Computed values

Formula; Case; Theory; Remark; Result
bare W(110); "reaction Hf(MeCp)2Me(OMe) → C14H19HfO* + H* (by C-H scission; Hf(MeCp)2Me(OMe) = methoxo(methyl)bis(methylcyclopentadienyl)hafnium) at a full inhibitor layer of aniline (bound by aniline → C6H6N* + ½ H2; 2.7 per nm²), 1.48 nm² cell"; optB88-vdW//r²SCAN+rVV10; not checked against measurements; "ΔETS (vs. separated reactants) -0.01 eV; activation energy from the adsorbed state 1.17 eV; change in transition-state energy due to the inhibitor (inhibited − uninhibited, most favorable site on each) 2.22 eV; reaction energy from the separated reactants to the adsorbed products -0.91 eV"
pristine Ru(101̄0); "reaction MoO2Cl2 → MoOCl2* + O* at a full inhibitor layer of aniline (bound by aniline → C6H6N* + ½ H2; 3.3 per nm²), 0.92 nm² supercell"; rev-vdW-DF2//r²SCAN+rVV10; "not checked against measurements; an unconfirmed saddle; its electronic state is in doubt; r2SCAN+rVV10's magnetism here may be an artefact; the inhibitors move aside, over an unknown barrier"; "ΔETS (vs. separated reactants) -1.29 eV; change in transition-state energy due to the inhibitor (inhibited − uninhibited, most favorable site on each) 2.46 eV"
disordered RuO2 layer on Ru(0001), with 3.8 OH per nm² (a model of ruthenium's native oxide); "reaction O-H* + Ru(EtCp)2 → O-Ru(EtCp)* + EtCpH (Ru(EtCp)2 = bis(ethylcyclopentadienyl)ruthenium) at a full inhibitor layer of bis(dimethylamino)dimethylsilane (bound by SiMe2(NMe2)2 + H* → SiC4H12N* + C2H7N; 1.9 per nm²), less one molecule per cell,, 1.57 nm² cell"; r²SCAN+rVV10; "not checked against measurements; one patch of a glass that a learned potential made"; "ΔETS (vs. separated reactants) 0.63 eV; change in transition-state energy due to the inhibitor (inhibited − uninhibited, most favorable site on each) 0.35 eV; reaction energy from the separated reactants to the adsorbed products 0.33 eV; reaction energy including product desorption, relative to the separated reactants 0.43 eV"
amorphous HfO2 with 6.7 OH per nm²; "reaction [C6H5FN]* + HfCl4 → Cl* + [C6H5FN]HfCl3 at a full inhibitor layer of FC6H4NH2 (bound by FC6H4NH2 + OH* → C6H5NF* + H2O; 3.3 per nm²), less one molecule per cell,, 1.19 nm² cell"; HSE06-D3(BJ)//r²SCAN+rVV10; "not checked against measurements; from a constrained structure, not a true saddle; one patch of a glass that a learned potential made"; "ΔETS (vs. separated reactants) -1.34 eV; activation energy from the adsorbed state 1.69 eV"
clean (100) surface of TiN; "reaction GaMe3 → C3H8Ga* + H* (by C-H scission, on the surface's metal atoms; GaMe3 = trimethylgallium) at a full inhibitor layer of aniline (bound by aniline → C6H6N* + ½ H2; 4.5 per nm²), 1.78 nm² supercell"; optB88-vdW//r²SCAN+rVV10; "not checked against measurements; from a constrained structure, not a true saddle"; "ΔETS (vs. separated reactants) 1.56 eV; activation energy from the adsorbed state 2.11 eV; change in transition-state energy due to the inhibitor (inhibited − uninhibited, most favorable site on each) 1.06 eV"
pristine Mo(110); "reaction MoO2Cl2 → MoO2Cl2* (between the inhibitors) at a full inhibitor layer of 1-octanethiol (bound by OctSH → C8H17S* + ½ H2; 5.9 per nm²), less one molecule per cell,, 1.54 nm² supercell"; r²SCAN+rVV10; "not checked against measurements; the reference layer relaxed to a lower form; the top may be a constrained point on the way into the layer"; "ΔETS (vs. separated reactants) -0.44 eV; activation energy from the adsorbed state 0.37 eV"
amorphous MoO3 with 4.1 OH per nm² (a model of molybdenum's native oxide); "reaction Ru(tmm)(CO)3 → Ru(tmm)(CO)2* + CO (Ru(tmm)(CO)3 = tricarbonyl(trimethylenemethane)ruthenium) at a full inhibitor layer of butanethiol (bound by BuSH + OH* → C4H9S* + H2O; 4.1 per nm²), 1.46 nm² cell"; r²SCAN+rVV10; "not checked against measurements; an unconfirmed saddle; one patch of a glass that a learned potential made"; "ΔETS (vs. separated reactants) 2.01 eV; activation energy from the adsorbed state 2.76 eV; change in transition-state energy due to the inhibitor (inhibited − uninhibited, most favorable site on each) 1.22 eV"
amorphous SiO₂ with 4.1 OH/nm²; "reaction O-[C3H9Si]* + Mn(iPr-amd)2 → O-Mn(iPr-amd)* + [C3H9Si]iPr-amd (Mn(iPr-amd)2 = bis(N,N'-diisopropylacetamidinato)manganese) at a full inhibitor layer of (dimethylamino)trimethylsilane (bound by SiMe3(NMe2) + H* → SiC3H9* + C2H7N; 2.8 per nm²), less one molecule per cell,, 1.45 nm² supercell"; rev-vdW-DF2//r²SCAN+rVV10; "not checked against measurements; a higher saddle may lie on the way; an unconfirmed saddle; one patch of a glass that a learned potential made; the slab has a lower form"; ΔETS (vs. separated reactants) 2.25 eV
amorphous Si3N4 with 4.3 NH2 and 4.3 NH per nm²; "reaction N-H* + Hf(NMe2)4 → N-Hf(NMe2)3* + HNMe2 (Hf(NMe2)4 = tetrakis(dimethylamido)hafnium) at a full inhibitor layer of (3-aminopropyl)triethoxysilane (bound by APTES → SiC9H22NO3* + H*; 1.7 per nm²), 1.16 nm² cell"; rev-vdW-DF2//r²SCAN+rVV10; "not checked against measurements; an unconfirmed saddle; its edge-sharing tetrahedra may be unusually reactive; one patch of a glass that a learned potential made; the reference layer relaxed to a lower form; the slab has a lower form"; "ΔETS (vs. separated reactants) 0.24 eV; activation energy from the adsorbed state 1.04 eV; change in transition-state energy due to the inhibitor (inhibited − uninhibited, most favorable site on each) 0.88 eV"
2×1-reconstructed Si(100) with both atoms of each dimer terminated by one Cl apiece; reaction Ru(PhEt)(Et-chd) → Ru(PhEt)* + Et-chd (Ru(PhEt)(Et-chd) = (1-ethyl-1,4-cyclohexadiene)(ethylbenzene)ruthenium), 1.18 nm² supercell; r²SCAN+rVV10; "this method missed its lab check on barriers; a lower path may exist; a spin crossing wasn't calculated; crowded by its periodic images"; ΔETS (vs. separated reactants) 1.12 eV
amorphous WO3 with 4.1 OH per nm² (a model of tungsten's native oxide), carrying the product of O-H* + Ru(EtCp)(dmpd) → O-Ru(EtCp)* + Hdmpd; reaction Ru(EtCp)* + H2 → RuH(EtCp)* + H* (with that H on an atom that held the fragment), 1.46 nm² supercell; r²SCAN+rVV10; "not checked against measurements; one patch of a glass that a learned potential made; the precursor's own reaction is doubtful; the reference surface relaxed to a lower form"; "ΔETS (vs. separated reactants) 0.84 eV; reaction energy from the separated reactants to the adsorbed products 0.18 eV"
pristine Pt(111); "reaction Ru(tmm)(CO)3 → C7H5O3Ru* + H* (by C-H scission; Ru(tmm)(CO)3 = tricarbonyl(trimethylenemethane)ruthenium) at a full inhibitor layer of acetic acid (bound by AcOH → C2H3O2* + ½ H2; 7.2 per nm²), less one molecule per cell,, 1.67 nm² supercell"; optB88-vdW//r²SCAN+rVV10; "not checked against measurements; the top may be a constrained point on the way into the layer"; "ΔETS (vs. separated reactants) 1.86 eV; change in transition-state energy due to the inhibitor (inhibited − uninhibited, most favorable site on each) 4.07 eV"
bare TaN(100) (cubic, distorted); "reaction HfCp(OMe)3 → C8H13HfO3* + H* (by C-H scission, with the H going to the surface's N; HfCp(OMe)3 = (cyclopentadienyl)trimethoxohafnium), 1.54 nm² supercell"; rev-vdW-DF2//r²SCAN+rVV10; "r2SCAN+rVV10 missed its lab check on barriers; a structure isn't fully relaxed; its electronic state is in doubt; the ideal slab's distortion is peculiar to this cell"; ΔETS (vs. separated reactants) -2.67 eV
pristine Cu(110); "reaction Ru(EtCp)2 → C14H17Ru* + H* (by C-H scission; Ru(EtCp)2 = bis(ethylcyclopentadienyl)ruthenium) at a full inhibitor layer of (dimethylamino)trimethylsilane (bound by SiMe3(NMe2) → SiC5H14N* + ½ H2; 1.9 per nm²), less one molecule per cell,, 1.08 nm² supercell"; rev-vdW-DF2//r²SCAN+rVV10; not checked against measurements; "ΔETS (vs. separated reactants) 0.16 eV; activation energy from the adsorbed state 1.23 eV; change in transition-state energy due to the inhibitor (inhibited − uninhibited, most favorable site on each) 0.10 eV; reaction energy from the separated reactants to the adsorbed products -0.85 eV"
rutile SnO₂(110) with 4.7 nm⁻² terminal OH and 4.7 nm⁻² bridging OH; reaction O-H* + MoF6 → O-MoF5* + HF, 1.29 nm² supercell; optB88-vdW//r²SCAN+rVV10; "r2SCAN+rVV10 missed its lab check on barriers; a lower path may exist; a proton moves first, over the path's highest saddle; other bonds change too; sensitive to the slab's thickness"; transition-state energy (relative to the separated reactants, after a proton's move) -0.78 eV
pristine Co(0001); "reaction [C2H3O2]* + CoCp2 → C5H5* + [C2H3O2]Co(C5H5)* (CoCp2 = bis(cyclopentadienyl)cobalt) at a full inhibitor layer of acetic acid (bound by AcOH → C2H3O2* + ½ H2; 6.8 per nm²), less one molecule per cell,, 1.47 nm² supercell"; rev-vdW-DF2//r²SCAN+rVV10; "not checked against measurements; an unconfirmed saddle"; ΔETS (vs. separated reactants) 1.08 eV
hydroxylated wurtzite ZnO(0001) (5.6 bridging OH/nm²); "reaction [C4H9S]* + Hf(NMe2)4 → NMe2* + [C4H9S]Hf(NMe2)3 (Hf(NMe2)4 = tetrakis(dimethylamido)hafnium) at a full inhibitor layer of butanethiol (bound by BuSH + OH* → C4H9S* + H2O; 5.5 per nm²), 1.44 nm² supercell"; rev-vdW-DF2//r²SCAN+rVV10; "not checked against measurements; from a constrained structure, not a true saddle; the polar slab has an unscreened field"; "ΔETS (vs. separated reactants) 6.86 eV; activation energy from the adsorbed state 7.34 eV"
CoSi₂(111) (bare, Si-Co-Si termination); "reaction [C6H6N]* + MoCl5 → Cl* + [C6H6N]MoCl4 at a full inhibitor layer of aniline (bound by aniline → C6H6N* + H*; 3.6 per nm²), 1.10 nm² supercell"; rev-vdW-DF2//r²SCAN+rVV10; "not checked against measurements; an unconfirmed saddle"; ΔETS (vs. separated reactants) 0.82 eV
wz-CoO(0001) with 5.7 bridging OH nm⁻², as a model of the native oxide on cobalt; "reaction Ru(tmm)(CO)3 → Ru(tmm)(CO)2* + CO (Ru(tmm)(CO)3 = tricarbonyl(trimethylenemethane)ruthenium) at a full inhibitor layer of butylphosphonic acid (bound by BuPO3H2 → PC4H10O3* + H*; 2.8 per nm²), less one molecule per cell,, 1.40 nm² supercell"; optB88-vdW//r²SCAN+rVV10; "not checked against measurements; an unconfirmed saddle; this method nearly closes the oxide's gap"; "ΔETS (vs. separated reactants) 0.69 eV; activation energy from the adsorbed state 1.89 eV; change in transition-state energy due to the inhibitor (inhibited − uninhibited, most favorable site on each) 0.06 eV"